According to r²SCAN+rVV10, a surface O atom (bonded to 3 Mo, and to Al of the adsorbate; 0.2 Å above the adsorbate-free surface's top heavy atom) beside intact adsorbed AlCl3 on Mo(110) with one threefold-site O atom per two top-layer Mo atoms (2×1 periodicity) (coverage 0.89 × 10¹⁴ cm⁻²) (remark: at best metastable, as a reacted form is lower) has a shortest bond length O-Mo of 2.11 Å, a longest bond length O-Mo of 2.25 Å and a bond length O-Al (to the adsorbate) of 1.78 Å.